Simulation summary

## CaLa2Zn (Immm), (001) surface, 12.3 Å film
HSEsol+SOC results
DOS near E_F (about ±0.2 eV): 1.030 states/eV per atom

## Fe3Ta2La (P4/mmm)
optPBE-vdW results
DOS near E_F (about ±0.2 eV): 0.807 states/eV per atom

## nickel(II) selenide (R-3m)
DFT (LDA) results
DOS near E_F (about ±0.2 eV): 0.740 states/eV per atom
mean carrier speed at the Fermi energy: 4.172 10⁵ m/s

## Ru2Mo4NbTi(10-10) (R-3m), d_slab = 6.4 Å
HSE12s results
DOS near E_F (about ±0.2 eV): 0.688 states/eV per atom

## PdY2Ca (P4/mmm)
TM results
DOS near E_F (about ±0.2 eV): 1.064 states/eV per atom

## TiHf4N4(001) (I4/m), d_slab = 4.5 Å
DFT-PBEsol results
DOS near E_F (about ±0.2 eV): 0.433 states/eV per atom

## Al2EuGe2(11-20) (P-3m1), d_slab = 6.3 Å
DFT-r2SCAN results
DOS near E_F (about ±0.2 eV): 0.589 states/eV per atom
spin polarization near the Fermi level: 89.37 %
largest atomic spin magnetic moment: 6.913 μ_B

## titanium monotelluride(001) (Pnma), d_slab = 10.0 Å
DFT (LDA) results
DOS near E_F (about ±0.2 eV): 1.078 states/eV per atom